{"compound": "clinopyroxene CaZnGe2O6", "method": "r2SCAN", "r.m.s. amplitude of vibration of germanium parallel to the a axis at 298 K [Å]": 0.064, "u_rms(Ge) along b at 298 K [Å]": 0.073, "root-mean-square displacement of germanium along the c axis at 298 K [Å]": 0.068, "r.m.s. amplitude of vibration of oxygen parallel to the a axis at 298 K [Å]": 0.085, "u_rms(O) along b at 298 K [Å]": 0.091, "root-mean-square displacement of oxygen along the c axis at 298 K [Å]": 0.086}
{"compound": "monoclinic LiBa2ReN4", "space_group": "P2_1/m, #11", "system": "for T = 300 K", "method": "r2SCAN", "median speed of the phonons responsible for heat conduction along the easiest heat-flow direction [km s⁻¹]": 1.8, "median heat-carrier lifetime in the most thermally conductive direction [ps]": 11}
{"compound": "hexagonal Sc2Fe3Si", "space_group": "P6_3/mmc, #194", "method": "r2SCAN", "root-mean-square displacement of scandium along the c axis at 298 K [Å]": 0.071, "rms thermal displacement of Sc atoms normal to the c axis at 298 K [Å]": 0.071, "root-mean-square displacement of iron along the c axis at 298 K [Å]": 0.063, "rms thermal displacement of Fe atoms normal to the c axis at 298 K [Å]": 0.064, "root-mean-square displacement of silicon along the c axis at 298 K [Å]": 0.065, "rms thermal displacement of Si atoms normal to the c axis at 298 K [Å]": 0.072}
{"compound": "hexagonal Sr2CuZn2P3", "space_group": "P6_3/mmc, #194", "method": "HSE06 + spin-orbit coupling", "electrical conductivity per relaxation time σ/τ of the undoped material at 600 K [×10¹⁸ per Ω m s]": 0.0033, "electrical conductivity per relaxation time σ/τ of the undoped material at 900 K [×10¹⁸ per Ω m s]": 0.087}
{"compound": "LaMo2O7F", "space_group": "P2/c", "method": "r2SCAN", "electron polaron coupling constant α": 7.64, "average LO phonon energy [meV]": 49}
{"compound": "monoclinic ZnNbO3F", "space_group": "C2/m, #12", "system": "for T = 600 K", "method": "r2SCAN", "phonon thermal conductivity along the a axis [W/(m·K)]": 1.9, "κ_lat (b axis) [W/(m·K)]": 3.4, "lattice thermal conductivity along [001] [W/(m·K)]": 3.1}
{"compound": "ZnMoN2", "space_group": "P63/mmc", "system": "at 300 K", "method": "r2SCAN", "lattice heat conductivity [W/(m·K)]": 15, "isotopically pure lattice thermal conductivity [W/(m·K)]": 16, "lattice thermal conductivity at a crystallite size of 100 nm [W/(m·K)]": 12, "lattice thermal diffusivity [mm²/s]": 4.6, "volumetric heat capacity at constant volume [MJ/(m³ K)]": 3.17, "heat-capacity-weighted anharmonic linewidth (% of frequency)": 1.3}
{"compound": "rhombohedral La2GeI2", "space_group": "R-3m, #166", "method": "r²SCAN+rVV10", "formation energy [eV per atom]": -1.49}